DFT results

We ran r2SCAN+rVV10 on KCa4As3 in P4/mmm, #123 and found that its net moment is 0.0 μB/atom.
When AuPO4 in C2/c is calculated with r2SCAN+rVV10, the theoretical band gap is 2.3 eV.
When TeI4F2 in I4/mmm, #139 is calculated with rev-vdW-DF2, the density is 4.68 g/cm³, the energy above competing phases is 134 meV/atom and the states at Fermi level is 0.16 per eV per atom.
When NaLi2Sb in Fm-3m, #225 is calculated with DFT-r2SCAN, the density is 3.34 g/cm³, the energy above competing phases is -12 meV/atom and the cohesive energy is 2.39 eV/atom.